DFT results

amorphous Al2O3 surface at a coverage of 7.2 F atoms per nm², surface Al atom (bonded to F and 4 O, and to Cl of the adsorbate; 1.8 Å below the adsorbate-free surface's top heavy atom) beside intact adsorbed SiMe3Cl, areal coverage of 0.90 per square nanometer; HSE06 ΔSCF on r2SCAN+rVV10 geometries (remark: its lab check passed, but had no case like this; one small patch, and a learned potential made the glass; the surface is metastable, as it has a lower form); core-level Al 2p3/2 binding-energy shift (relative to the substrate's own line): 0.67 eV